Within r2SCAN meta-GGA, elemental silicon (Fd3̄m, cubic) (sheared along [11̄0] on (111), cell otherwise free to relax) is found to have a shear modulus G at small strain of 61 GPa.
Within r2SCAN meta-GGA, indium monophosphide (F4̄3m, cubic) (sheared along [11̄0] on (111), cell otherwise free to relax) is found to have a shear modulus G at small strain of 26.8 GPa.
wolfram (Im3̄m, cubic) (sheared along [11̄0] on (110), cell otherwise free to relax) was studied in r2SCAN meta-GGA, where its shear modulus G at small strain equals 183 GPa.
Within r2SCAN meta-GGA, lithium metatantalate (R3c, rhombohedral) (LiNbO₃ structure, sheared on the (112̄0) plane in the [11̄00] direction, all other stresses zero) is found to have a shear modulus G at small strain of 94 GPa.
Within r2SCAN meta-GGA, TiN (Fm-3m) (in shear on (111) along [-1-12], other stresses relaxed) is found to have a shear modulus G at small strain of 223 GPa.
Mo (Im-3m) (in shear on (001) along [100], other stresses relaxed) was studied in r2SCAN meta-GGA, where its shear modulus G at small strain equals 101 GPa.
Within r2SCAN meta-GGA, ruthenium monoaluminide (Pm3̄m, cubic) (sheared along [11̄1] on (110), cell otherwise free to relax) is found to have a shear modulus G at small strain of 103 GPa.
Within r2SCAN meta-GGA, germanium (Fd3̄m, cubic) (sheared along [112̄] on (111), cell otherwise free to relax) is found to have a shear modulus G at small strain of 46 GPa.